{"compound": "cyclo[C(CH(CH₃)₂)CHCH₂C(CH₃)CHCH]* on Ru(101̄1)", "method": "rev-vdW-DF2", "remark": "this method missed its lab check", "E_f (vs. CH₄(g), H₂(g)) [eV]": 5.74}